| Crystal | Case | Method | Remark | Result |
|---|---|---|---|---|
| bare Ru(0001) surface | butylamine adsorbed, 1.01 nm² cell, gas at 10 Pa | transition-state theory on optB88-vdW//r²SCAN+rVV10 | not checked against measurements | log10 of the equilibrium fractional coverage by the intact molecule at 250 °C, ignoring reactions 0.0 |
| non-crystalline AlOF | reaction Al* + 3 F* + PMe3(g) → Al vacancy + AlF3(PMe3)(g) at a top Al atom (originally bonded to 4 F and 2 O), in a rebuilt form of the surface, 1.39 nm² cell | rev-vdW-DF2//r²SCAN+rVV10 | not checked against measurements; one site of one small amorphous model | overall reaction energy per removed atom 3.16 eV |
| the 180° domain wall on (100) in polar orthorhombic (Pca21) Hf0.5Zr0.5O2 | with the tetragonal pattern reversed and the polar layers in register, cations ordered in planes that alternate along c, at +1% biaxial strain across the polar axis | r²SCAN+rVV10 | not checked against measurements | calculated band gap (of a single domain, on the supercell's k-mesh) 4.49 eV; calculated band gap (with the walls, on the supercell's k-mesh) 4.25 eV; valence-band edge shift with respect to the single domain 0.22 eV; CBM relative to the single-domain CBM -0.02 eV |
| the gas-phase reaction MoH2Cp2 + SiCl(OSiH3)3 → MoH2CpCl + Si(OSiH3)3(cyclo[CHCHCHCHCH]) | second reactant: a molecular model of a chloride; surface modeled: silica | transition-state theory with Eckart tunneling on ωB97M-V//ωB97X-D3(BJ) | not checked against measurements | high-pressure-limit log₁₀(reaction efficiency per collision) at 100 °C -35.4; high-pressure-limit log₁₀(reaction efficiency per collision) at 200 °C -29.7; high-pressure-limit log₁₀(reaction efficiency per collision) at 300 °C -25.9; high-pressure-limit log₁₀(reaction efficiency per collision) at 400 °C -23.2 |
| a-HfO2 slab with 6.7 surface OH per nm² | tetrakis(dimethylamido)hafnium adsorbed on a full inhibitor layer of (diethylamino)trimethylsilane (bound by SiMe3(NEt2) + H* → SiC3H9* + C4H11N; 2.5 per nm²), 1.19 nm² cell | HSE06-D3(BJ)//r²SCAN+rVV10 | not checked against measurements; one patch of a glass that a learned potential made | adsorption energy for molecular (undissociated) adsorption, negative if favorable -1.01 eV |
| the gas-phase dissociation RhI(CO)3⁺ → Rh(CO)3 + I⁺ | - | ωB97M-V//ωB97X-D3(BJ) | not checked against measurements; includes a large, rough spin-orbit shift | energy of dissociation at 0 K 4.41 eV |
| amorphous In-Ga-Zn oxide (In:Ga:Zn = 1:2:1) | O atom (neighbours Zn at 1.93 Å (which has 4 O), Ga at 1.99 Å (5 O), In at 2.15 Å (5 O), In at 2.21 Å (4 O); 3.57 Å from the defect) at an O vacancy holding one H (charge 0; as H on metal; the missing O was bonded to 1 In and 2 Ga; nearest metals Ga at 1.9 Å, In at 2.6 Å, Ga at 2.7 Å, In at 3.0 Å and In at 3.6 Å) | HSE06 on r²SCAN geometries | a learned potential made the glass; this form is never the stable one in HSE06 | s-orbital spin population in the atom's PAW sphere 0.007 electrons; p-projected spin density integrated over the atomic PAW sphere 0.053 electrons |
| gaseous ZnCl2(SMe2)⁻ | doublet, anion of: dichloro(dimethyl sulfide)zinc | ωB97X-D3(BJ) | - | ZPVE 2.167 eV |